formula & case & theory & remark & E_th (thermochemical, 0 K) [eV] \\
\hline
the gas-phase dissociative electron attachment e⁻ + ZnMe(NiPr2) → Zn(NiPr2)⁻ + CH3 & - & PBE0-D3(BJ)//ωB97X-D3(BJ) & not checked against measurements & 1.96 \\
H⁻ formation from gaseous SiH₂BrI by electron-induced ion-pair dissociation, leaving SiHBrI⁺ & - & ωB97M-V//ωB97X-D3(BJ) & not checked against measurements & 10.43 \\
gas-phase ion-pair formation e⁻ + NiCl2(NHMe2) → NiCl2⁻ + HNMe2⁺ + e⁻ & - & PBE0-D3(BJ)//ωB97X-D3(BJ) & not checked against measurements & 6.63 \\
gas-phase dissociative ionization e⁻ + GeMe3(SMe) → GeMe3 + SMe⁺ + 2 e⁻ & - & B2GP-PLYP-D3(BJ)//ωB97X-D3(BJ) & not checked against measurements & 12.53 \\
gas-phase dissociative electron attachment e⁻ + HfCl2(NMe2)2 → HfCl2(NMe2)⁻ + NMe2 & - & PBE0-D3(BJ)//ωB97X-D3(BJ) & not checked against measurements & 3.29 \\
gas-phase dissociative ionization e⁻ + GeHMe2 → GeMe2⁺ + H + 2 e⁻ & - & ωB97M-V//ωB97X-D3(BJ) & not checked against measurements & 10.06 \\
the gas-phase dissociative ionization e⁻ + 1-C6H12 → nPr⁺ (rearranged) + allyl + 2 e⁻ & parent molecule: 1-hexene, allyl: allyl radical & ωB97M-V//ωB97X-D3(BJ) & - & 10.21 \\
the gas-phase dissociative electron attachment e⁻ + Si(O)H → SiO⁻ + H & - & CCSD(T)//ωB97X-D3(BJ) & not checked against measurements & 0.80 \\
gas-phase dissociative ionization e⁻ + n-C4F9 → 1-C4F8 + F⁺ + 2 e⁻ & parent molecule: nonafluorobutyl radical & r2SCAN-D4//ωB97X-D3(BJ) & not checked against measurements & 20.17 \\
gas-phase ion-pair formation e⁻ + Ir(dmae) → Ir⁻ + dmae⁺ (rearranged) + e⁻ & dmae: 2-dimethylaminoethoxo & ωB97M-V//ωB97X-D3(BJ) & not checked against measurements & 6.79 \\
gas-phase DEA channel SiH(SiH₃)₂ + e⁻ → SiH₃SiH + SiH₃⁻ & - & r2SCAN-D4//ωB97X-D3(BJ) & not checked against measurements & 1.49 \\
reaction SbCl₅(g) + e⁻ → SbCl₄⁺(g) + Cl(g) + 2e⁻ & - & CCSD(T)//ωB97X-D3(BJ) & not checked against measurements & 10.57 \\
O⁻ formation from gaseous RhOCl₂ by electron-induced ion-pair dissociation, leaving RhCl₂⁺ & - & B2GP-PLYP-D3(BJ)//ωB97X-D3(BJ) & not checked against measurements; a ground state's spin is unsure & 12.57 \\
the gas-phase dissociative electron attachment e⁻ + TaF3(OH) → TaF2(OH)⁻ + F & - & ωB97M-V//ωB97X-D3(BJ) & not checked against measurements & 5.24 \\
gas-phase dissociative electron attachment e⁻ + InEt2Cl → InEtCl⁻ + C2H5 & - & B2GP-PLYP-D3(BJ)//ωB97X-D3(BJ) & not checked against measurements & 0.30 \\
gas-phase dissociative electron attachment e⁻ + ZnEt(OMe) → Zn(OMe) + C2H5⁻ & - & PBE0-D3(BJ)//ωB97X-D3(BJ) & not checked against measurements & 3.21 \\
reaction GaF₂Cl(g) + e⁻ → GaFCl⁺(g) + F(g) + 2e⁻ & - & CCSD(T)//ωB97X-D3(BJ) & not checked against measurements & 13.89 \\
the gas-phase dissociative electron attachment e⁻ + MgClI → MgI⁻ + Cl & - & PBE0-D3(BJ)//ωB97X-D3(BJ) & not checked against measurements & 2.89 \\
gas-phase dissociative electron attachment e⁻ + AlMe(nBu) → AlMe + nBu⁻ & - & B2GP-PLYP-D3(BJ)//ωB97X-D3(BJ) & not checked against measurements & 1.77 \\
gas-phase ion-pair formation e⁻ + AlH2(NEtMe2) → AlH(NEtMe2)⁺ + H⁻ + e⁻ & - & B2GP-PLYP-D3(BJ)//ωB97X-D3(BJ) & not checked against measurements & 7.95 \\
gas-phase dissociative ionization e⁻ + InMeCl2 → InMeCl + Cl⁺ + 2 e⁻ & - & PBE0-D3(BJ)//ωB97X-D3(BJ) & not checked against measurements & 16.85 \\
dissociative electron attachment to gas-phase HfCl₃(NH₃) yielding Cl⁻ and HfCl₂(NH₃) & - & r2SCAN-D4//ωB97X-D3(BJ) & not checked against measurements & 1.92 \\
gas-phase dissociative ionization e⁻ + GeMe(OH)3 → Ge(OH)3 + CH3⁺ + 2 e⁻ & - & CCSD(T)//ωB97X-D3(BJ) & not checked against measurements & 13.37 \\
Cl⁻ formation from gaseous AlCl₂(PH₃) by electron-induced ion-pair dissociation, leaving AlCl(PH₃)⁺ & - & PBE0-D3(BJ)//ωB97X-D3(BJ) & not checked against measurements & 7.46 \\